Computed values

Within r²SCAN+rVV10, AlN(10-10), with one F on each top Al and one H on each top N, after adsorbing 6.5 HF per nm² (0.93 nm² cell) (remark: a rebuilt layer, which a real surface needn't reach; from a provisional projection) is found to have a baseline mean ICOHP per surviving Al–N back bond, prior to modification, surface Al that goes on to bond 1 added F of -5.57 eV and a final-state average ICOHP of the unbroken back bonds to N of surface Al atoms having 1 added F neighbours of -5.61 eV.
β-Si<sub>3</sub>N<sub>4</sub>(0001) (6.0 NH<sub>2</sub> nm⁻², 6.0 NH nm⁻²) covered with 5.3 nm⁻² of adsorbed HCl (surface unit cell of 1.50 nm²) was studied in r²SCAN+rVV10 (remark: from a provisional projection), where its baseline mean ICOHP per surviving Si–N back bond, prior to modification, surface Si that goes on to bond 1 added Cl equals -8.21 eV and its final-state average ICOHP of the unbroken back bonds to N of surface Si atoms having 1 added Cl neighbours equals -8.28 eV.